gaseous VMe4⁺, singlet, cation of: tetramethylvanadium / ωB97X-D3(BJ) / V partial atomic charge (Hirshfeld) 0.60 e / Hirshfeld charge on each CH3 ligand 0.10 e
gaseous VF3⁺, doublet, cation of: vanadium trifluoride / ωB97X-D3(BJ) / V partial atomic charge (Hirshfeld) 1.15 e / charge on each fluorine atom by Hirshfeld partitioning -0.05 e / spin population (Hirshfeld) of the vanadium atom 0.99 / spin population (Hirshfeld) of each fluorine atom 0.00
gaseous VBr2⁺, triplet, cation of: vanadium dibromide / ωB97X-D3(BJ) / V partial atomic charge (Hirshfeld) 0.75 e / charge on each bromine atom by Hirshfeld partitioning 0.12 e / spin population (Hirshfeld) of the vanadium atom 2.15 / spin population (Hirshfeld) of each bromine atom -0.08
gaseous VOF2⁻, triplet, anion of: difluorooxovanadium / ωB97X-D3(BJ) / V partial atomic charge (Hirshfeld) 0.29 e / O partial atomic charge (Hirshfeld) -0.52 e / charge on each fluorine atom by Hirshfeld partitioning -0.39 e / spin population (Hirshfeld) of the vanadium atom 2.00 / spin population (Hirshfeld) of the oxygen atom -0.08 / spin population (Hirshfeld) of each fluorine atom 0.04
gaseous V(O)H3⁻, doublet, anion of: trihydridooxovanadium / ωB97X-D3(BJ) / V partial atomic charge (Hirshfeld) 0.09 e / O partial atomic charge (Hirshfeld) -0.44 e / minimum Hirshfeld atomic charge q(H) -0.23 e / most positive stockholder (Hirshfeld) charge of any H atom -0.20 e / spin population (Hirshfeld) of the vanadium atom 1.04 / spin population (Hirshfeld) of the oxygen atom -0.06
gaseous VO(OH)3, name: trihydroxooxovanadium / ωB97X-D3(BJ) / V partial atomic charge (Hirshfeld) 0.65 e / Hirshfeld charge on the terminal O atom bonded to the central V -0.30 e / Hirshfeld charge per hydroxo ligand -0.12 e
gaseous VO(OH)2, name: dihydroxooxovanadium / ωB97X-D3(BJ) / V partial atomic charge (Hirshfeld) 0.65 e / Hirshfeld charge on the terminal O atom bonded to the central V -0.34 e / Hirshfeld charge per hydroxo ligand -0.15 e / spin population (Hirshfeld) of the vanadium atom 1.03 / spin population (Hirshfeld) of the terminal oxygen attached to the central vanadium -0.04 / Hirshfeld spin population ρs of each hydroxo group 0.01
gaseous VMe3, name: trimethylvanadium / ωB97X-D3(BJ) / V partial atomic charge (Hirshfeld) 0.56 e / Hirshfeld charge on each CH3 ligand -0.18 e / spin population (Hirshfeld) of the vanadium atom 2.00 / Hirshfeld ρs per Me ligand 0
gaseous V(NMe2)4⁻, triplet, anion of: tetrakis(dimethylamido)vanadium / ωB97X-D3(BJ) / V partial atomic charge (Hirshfeld) 0.40 e / stockholder (Hirshfeld) charge on each dimethylamido ligand -0.35 e / spin population (Hirshfeld) of the vanadium atom 1.78 / Hirshfeld spin population per dimethylamido ligand 0.05
gaseous VO2F⁺, doublet, cation of: fluorodioxovanadium / ωB97X-D3(BJ) / V partial atomic charge (Hirshfeld) 1.13 e / minimum Hirshfeld atomic charge q(O) -0.05 e / most positive stockholder (Hirshfeld) charge of any O atom 0.02 e / F partial atomic charge (Hirshfeld) -0.10 e / spin population (Hirshfeld) of the vanadium atom -0.26 / minimum Hirshfeld spin population on any O atom 0.35
gaseous VOF3⁺, doublet, cation of: trifluorooxovanadium / ωB97X-D3(BJ) / V partial atomic charge (Hirshfeld) 1.00 e / O partial atomic charge (Hirshfeld) 0.07 e / minimum Hirshfeld atomic charge q(F) -0.03 e / most positive stockholder (Hirshfeld) charge of any F atom -0.01 e / spin population (Hirshfeld) of the vanadium atom -0.03 / spin population (Hirshfeld) of the oxygen atom 0.96